{"compound": "GaAs", "space_group": "F-43m", "system": "ordered alloy with Sn on 1 of 8 Ga sites, neutral Ga7SnAs8 cell of symmetry F-43m, in tension along [111], other stresses relaxed", "method": "DFT (r2SCAN)", "remark": "not checked against measurements; earlier instabilities weren't tested", "ideal tensile strength (ITS, first local maximum in true stress) [GPa]": 10.9, "engineering strain corresponding to the ideal tensile strength [%]": 16.4, "change in ideal tensile strength relative to the pure host [%]": -17.0}
{"compound": "Ti2AlN", "space_group": "P63/mmc", "system": "MAX-phase structure, in tension along [0001], other stresses relaxed", "method": "DFT (r2SCAN)", "remark": "this method missed its lab check", "ideal tensile strength (ITS, first local maximum in true stress) [GPa]": 30.9, "ideal strength to Young's modulus ratio": 0.114}
{"compound": "WS2", "space_group": "P6_3/mmc, #194", "system": "2H, uniaxial tensile stress along [10-10]", "method": "optB88-vdW", "remark": "the same calculation in r2SCAN+rVV10 missed its lab check", "ideal tensile strength (ITS, first local maximum in true stress) [GPa]": 26.5}
{"compound": "WC", "space_group": "P-6m2, #187", "system": "structure type WC, [2-1-10] tensile test at a constant 8 GPa confining pressure, otherwise relaxed, stress and strain zeroed after hydrostatic loading", "method": "DFT (PBEsol)", "remark": "not checked against measurements", "ideal tensile strength (ITS, first local maximum in true stress) [GPa]": 69.2, "engineering strain corresponding to the ideal tensile strength [%]": 22.5}
{"compound": "Ru", "space_group": "Fm-3m, #225", "system": "under uniaxial tension along [221], all other stress components relaxed", "method": "DFT (PBEsol)", "remark": "the same calculation in r2SCAN missed its lab check; in r2SCAN an instability sets in before the peak", "ideal tensile strength (ITS, first local maximum in true stress) [GPa]": 44.5}
{"compound": "TiN", "space_group": "Fm-3m, #225", "system": "ordered alloy with C substituting for 1 of 8 N atoms, neutral Ti8N7C cell of symmetry Fm-3m, in tension along [100], other stresses relaxed", "method": "DFT (PBEsol)", "remark": "not checked against measurements; earlier instabilities weren't tested; the pure host has one before its peak", "ideal tensile strength (ITS, first local maximum in true stress) [GPa]": 33.2, "engineering strain corresponding to the ideal tensile strength [%]": 15}
{"compound": "Mo3Si", "space_group": "Pm-3n, #223", "system": "Cr3Si-type, uniaxial tension along [100], other stress components relaxed", "method": "DFT (r2SCAN)", "remark": "this method missed its lab check; in r2SCAN an instability sets in before the peak", "ideal tensile strength (ITS, first local maximum in true stress) [GPa]": 39.9, "ideal strength to Young's modulus ratio": 0.094}
{"compound": "perfect crystal of C11b MoSi2", "system": "pulled perpendicular to (103) at 0 K, transverse strains and shear held at zero, in the smallest cell, which rules out slip", "method": "DFT (PBEsol)", "remark": "not checked against measurements", "σ_ideal (peak normal tensile stress) [GPa]": 41.2}
{"compound": "Ga substituting for Ag at the Σ9 (221)[1-10] symmetric tilt grain boundary in fcc Ag", "system": "one Ga atom per 0.51 nm² of boundary, pulled along its normal at 0 K with the lateral lattice held, 80-site bicrystal 5.8 Å across at its narrowest with boundaries 14 Å apart", "method": "DFT (r2SCAN)", "remark": "not checked against measurements; a rearranged structure's, as it gave way in part first, so it may depend much on the loading steps; usually a few % past an instability", "σ_ideal (peak normal tensile stress) [GPa]": 8.6}